## amorphous HfO2 with a surface F density of 6.7 nm⁻², reaction MoO2Cl2 → MoO2Cl* + Cl* at a full inhibitor layer of (dimethylamino)trimethylsilane (bound by SiMe3(NMe2) + F* → C2H6N* + SiC3H9F; 2.5 per nm²), in-plane cell area 1.19 nm²
HSE06-D3(BJ)//r2SCAN+rVV10 results
remark: not checked against measurements; one patch of a glass that a learned potential made; the slab has a lower form
reaction energy to the adsorbed products, relative to the separated reactants: -1.37 eV